First-principles data

Crystal; Space group; Functional; Result
(11-1)-oriented Al2Si2O7 surface; No. 15; r2SCAN; surface formation energy 1.12 J/m2
half-Heusler MgNiBi; -; r2SCAN; computed energy band gap 0.00 eV
Ni6(P3O10)(P2O7)2; No. 11; r²SCAN+U; "shear modulus G 55 GPa; Young's modulus 139 GPa"
ZrNb3N4; Pm-3m; r2SCAN; "shear modulus G 145 GPa; Young's modulus 377 GPa"
(0001)-oriented Sr2H3I surface; No. 164; r2SCAN; surface formation energy 0.40 J/m2
Sc3Rh4Cd; R-3m; r2SCAN; magnetic moment per atom 0.00 μB per atom
TaNi; No. 166; PBEsol+DMFT at 600 K with a fixed double counting; spectral weight on magnetic ions normalised to the total at the poorer edge of the DMFT energy gap, assigned 0 if there is no gap or a broad band sets it 0.00 %
Mg3MnNi2; Fd-3m; PBEsol+DMFT at 600 K with a fixed double counting; spectral weight on magnetic ions normalised to the total at the poorer edge of the DMFT energy gap, assigned 0 if there is no gap or a broad band sets it 0.00 %